{"compound": "BaAgIn", "space_group": "Pnma, no. 62", "method": "DFT-r2SCAN", "electrons per atom (filled shells, Ba 5p)": 6.0, "band centre from the Fermi level (filled shells, Ba 5p) [eV]": -14.20, "electrons per atom (filled shells, Ag 4d)": 9.8, "band centre from the Fermi level (filled shells, Ag 4d) [eV]": -5.05, "electrons per atom (filled shells, In 5s)": 1.6, "band centre from the Fermi level (filled shells, In 5s) [eV]": -5.38}
{"compound": "NiCu4Zn5", "space_group": "P4/mmm, no. 123", "method": "DFT-r2SCAN", "electrons per atom (filled shells, Ni 3d)": 9.1, "band centre from the Fermi level (filled shells, Ni 3d) [eV]": -1.79, "electrons per atom (filled shells, Cu 3d)": 9.8, "band centre from the Fermi level (filled shells, Cu 3d) [eV]": -3.43, "electrons per atom (filled shells, Zn 3d)": 10, "band centre from the Fermi level (filled shells, Zn 3d) [eV]": -7.69}
{"compound": "double perovskite La2CoMnO6", "space_group": "P21/c, no. 14", "method": "r²SCAN+U", "electrons per atom (filled shells, Mn 3d)": 4.8, "band centre from the valence band top (filled shells, Mn 3d) [eV]": -4.24, "electrons per atom (filled shells, O 2p)": 4.9, "band centre from the valence band top (filled shells, O 2p) [eV]": -2.93}
{"compound": "Na2Pa2ZrSe6", "space_group": "C2/m, no. 12", "method": "r²SCAN+rVV10", "electrons per atom (filled shells, Pa 6d)": 2.6, "electrons per atom (filled shells, Pa 5f)": 1.8, "band centre from the Fermi level (filled shells, Pa 5f) [eV]": -1.29, "electrons per atom (filled shells, Zr 4d)": 2.8, "band centre from the Fermi level (filled shells, Zr 4d) [eV]": -2.92, "electrons per atom (filled shells, Se 4p)": 4.5}
{"compound": "Li2AgAsI6", "space_group": "R3, no. 146", "method": "r²SCAN+rVV10", "electrons per atom (filled shells, Ag 4d)": 9.9, "band centre from the valence band top (filled shells, Ag 4d) [eV]": -2.99, "electrons per atom (filled shells, As 4s)": 2.0, "band centre from the valence band top (filled shells, As 4s) [eV]": -10.35, "electrons per atom (filled shells, As 4p)": 2.7, "electrons per atom (filled shells, I 5p)": 5.4}
{"compound": "Sr2CaMoO6", "space_group": "P21/c", "method": "DFT-r2SCAN", "electrons per atom (filled shells, Mo 4d)": 3.3, "band centre from the valence band top (filled shells, Mo 4d) [eV]": -3.80, "electrons per atom (filled shells, O 2p)": 5.1, "band centre from the valence band top (filled shells, O 2p) [eV]": -1.61}
{"compound": "Nb12PtAu3", "space_group": "Pmmm, no. 47", "method": "DFT-r2SCAN", "electrons per atom (filled shells, Nb 4d)": 4.3, "band centre from the Fermi level (filled shells, Nb 4d) [eV]": -2.14, "electrons per atom (filled shells, Pt 5d)": 8.7, "band centre from the Fermi level (filled shells, Pt 5d) [eV]": -4.40, "electrons per atom (filled shells, Au 5d)": 9.4, "band centre from the Fermi level (filled shells, Au 5d) [eV]": -5.73}
{"compound": "La2Ag", "space_group": "P4/mmm", "method": "DFT-r2SCAN", "electrons per atom (filled shells, La 5d)": 2.3, "band centre from the Fermi level (filled shells, La 5d) [eV]": -1.10, "electrons per atom (filled shells, La 4f)": 0.1, "band centre from the Fermi level (filled shells, La 4f) [eV]": -0.90, "electrons per atom (filled shells, Ag 4d)": 9.7, "band centre from the Fermi level (filled shells, Ag 4d) [eV]": -5.04}